First-principles data

| formula | system | functional | remark | length of the shortest gallium–nitrogen bond [Å] | longest Ga–N bond length [Å] | gallium–carbon bond distance to the adsorbate [Å] |
|---|---|---|---|---|---|---|
| clean (10-10) surface of GaN | surface Ga atom (bonded to 3 N, and to C of the adsorbate; 0.2 Å above the adsorbate-free surface's top heavy atom) beside reacted InMe3 (split into CH3In (on Ga and N), CH3 (on N) and CH3 (on Ga)), at a coverage of 1.01/nm² | r²SCAN+rVV10 | other products may be lower | 1.89 | 2.02 | 1.98 |